Simulation summary

| Formula | Symmetry | System | Method | Result |
|---|---|---|---|---|
| LaSm | R-3m, #166 | - | GGA-PBE | mass density 6.458 g/cm^3; avg. NN distance rNN 3.735 Å; cell parameter a 3.735 Å; c lattice constant 18.47 Å; average La-site bond length (12 nearest neighbors) 3.747 Å |
| HfNbSe4 | R-3m, #166 | under an applied pressure of 6 GPa | GGA-PBEsol | density of electronic states g(E) within roughly 0.2 eV on either side of the Fermi level 0.634 states/eV per atom |